Calculated properties

With DFT (LDA), we obtain for the (010) surface of RhCo2 (space group Immm) (3.6 Å film) (remark: doubtful: it includes the strain energy of another functional's geometry) an E_surf of 2.82 J m⁻².
With SevenNet-0 (machine-learned potential), we obtain for a (100)-oriented orthorhombic TaNbAsP surface (space group Imm2, No. 44) (film thickness 8.3 Å) an E_surf of 1.92 J m⁻².
Calculations on a (100)-oriented orthorhombic vanadium boride V₃B₄ surface (space group Immm, No. 71) (film thickness 4.4 Å) with MACE-MPA-0 (machine-learned potential) yield an E_surf of 3.64 J m⁻².
With DFT-r2SCAN, we obtain for a (111)-oriented cubic intermetallic IrSn₂ surface (space group Fm-3m, No. 225) (film thickness 11.0 Å) (remark: doubtful: it includes the strain energy of another functional's geometry) an E_surf of 0.84 J m⁻².
With DFT (LDA), we obtain for a (010)-oriented monoclinic sodium metathioborate surface (space group P2₁/c, No. 14) (film thickness 8.2 Å) (remark: doubtful: it includes the strain energy of another functional's geometry) an E_surf of 0.53 J m⁻².
Calculations on a (0001)-oriented trigonal tin dioxide surface (space group P3₂21, No. 154) (film thickness 6.4 Å) with SevenNet-l3i5 (machine-learned potential) yield an E_surf of 0.72 J m⁻².
With DFT-PBEsol, we obtain for a (010)-oriented orthorhombic intermetallic Ca₂PtZn surface (space group Amm2, No. 38) (film thickness 8.5 Å) (remark: doubtful: it includes the strain energy of another functional's geometry) an E_surf of 0.78 J m⁻².
Calculations on a (010)-oriented monoclinic hafnium titanium silicide HfTiSi₂ surface (space group P2₁/m, No. 11) (film thickness 7.4 Å) with DFT-PBE yield an E_surf of 1.84 J m⁻².
Calculations on a (010)-oriented monoclinic intermetallic CoAg₂Cu surface (space group C2/m, No. 12) (film thickness 6.7 Å) with PW91 (remark: doubtful: it includes the strain energy of another functional's geometry) yield an E_surf of 1.17 J m⁻².
With DFT (LDA), we obtain for a (11-20)-oriented rhombohedral SnGeSSe surface (space group R3m, No. 160) (film thickness 8.0 Å) (remark: doubtful: it includes the strain energy of another functional's geometry) an E_surf of 0.42 J m⁻².
With SevenNet-l3i5 (machine-learned potential), we obtain for the (010) surface of HfVSi4 (space group Amm2) (5.4 Å film) an E_surf of 2.00 J m⁻².
With DFT-r2SCAN, we obtain for a (010)-oriented monoclinic Nb₂As₃P surface (space group Cm, No. 8) (film thickness 5.0 Å) an E_surf of 1.69 J m⁻².
Calculations on a (001)-oriented scheelite-type yttrium arsenate surface (film thickness 8.4 Å) with DFT-r2SCAN yield an E_surf of 0.92 J m⁻².
Calculations on the (110) surface of zinc-blende AlAs (space group F-43m) (8.1 Å film) with DFT-PBEsol yield an E_surf of 0.80 J m⁻².
With DFT (LDA), we obtain for a (001)-oriented rock salt lead(II) sulfide surface (film thickness 14.6 Å) an E_surf of 0.34 J m⁻².
Calculations on a (11-20)-oriented trigonal mercury cadmium zinc oxide HgCd₂ZnO₄ surface (space group P3m1, No. 156) (film thickness 3.5 Å) with SevenNet-0 (machine-learned potential) yield an E_surf of 0.31 J m⁻².
With DFT-r2SCAN, we obtain for a (10-10)-oriented trigonal indium aluminum phosphide In₂AlP₃ surface (space group P-3m1, No. 164) (film thickness 9.9 Å) (remark: doubtful: it includes the strain energy of another functional's geometry) an E_surf of 0.60 J m⁻².
With DFT-PBE, we obtain for a (100)-oriented orthorhombic IrSbS surface (space group Pmn2₁, No. 31) (film thickness 9.6 Å) an E_surf of 1.36 J m⁻².
With DFT-PBE, we obtain for a (11-20)-oriented rhombohedral Al₂PAs surface (space group R3m, No. 160) (film thickness 7.9 Å) an E_surf of 0.77 J m⁻².
With DFT-PBE, we obtain for a (010)-oriented monoclinic intermetallic Pt₂AgCu₄Al₃ surface (space group Cm, No. 8) (film thickness 6.3 Å) an E_surf of 1.19 J m⁻².
With DFT (LDA), we obtain for a (001)-oriented tetragonal intermetallic Ru₂Al₃ surface (space group I4/mmm, No. 139) (film thickness 7.1 Å) (remark: doubtful: it includes the strain energy of another functional's geometry) an E_surf of 1.55 J m⁻².
With DFT-PBE, we obtain for a (10-10)-oriented 3R-CuRhO₂ surface (film thickness 3.5 Å) (remark: doubtful: it includes the strain energy of another functional's geometry) an E_surf of 0.96 J m⁻².
With rigid-ion Morse (force field), we obtain for a (001)-oriented monoclinic Al₄GeO₈ surface (space group C2/m, No. 12) (film thickness 22.7 Å) an E_surf of 2.42 J m⁻².
Calculations on the (11-20) surface of MgZnSSe (space group R3m) (6.0 Å film) with DFT-PBE yield an E_surf of 0.39 J m⁻².
Calculations on a (0001)-oriented hexagonal trivanadium tetrasulfide surface (space group P6₃/m, No. 176) (film thickness 6.4 Å) with DFT-r2SCAN yield an E_surf of 0.93 J m⁻².
With rVV10, we obtain for the (11-20) surface of AlInN2 (space group R-3m) (9.2 Å film) (remark: doubtful: it includes the strain energy of another functional's geometry) an E_surf of 1.79 J m⁻².
With DFT-PBE, we obtain for the (100) surface of Li3In (space group I4/mmm) (8.4 Å film) an E_surf of 0.60 J m⁻².
Calculations on the (0001) surface of C40 NbSi2 (space group P6422) (11.0 Å film) with RPBE (remark: doubtful: it includes the strain energy of another functional's geometry) yield an E_surf of 2.12 J m⁻².
With DFT-PBE, we obtain for the (10-10) surface of Fe2P-type Pt2Ge (space group P-62m) (5.9 Å film) an E_surf of 1.31 J m⁻².
With r2SCAN+rVV10, we obtain for the (001) surface of monoclinic HfO2 (space group P21/c) (10.3 Å film) (remark: doubtful: it includes the strain energy of another functional's geometry) an E_surf of 1.98 J m⁻².
Calculations on a (11-20)-oriented trigonal magnesium cadmium zinc oxide MgCdZnO₃ surface (space group P3m1, No. 156) (film thickness 7.9 Å) with DFT-PBE yield an E_surf of 1.25 J m⁻².
With PET-OMAD-S (machine-learned potential), we obtain for the (11-20) surface of MgCdAsCl (space group P3m1) (6.6 Å film) an E_surf of 0.28 J m⁻².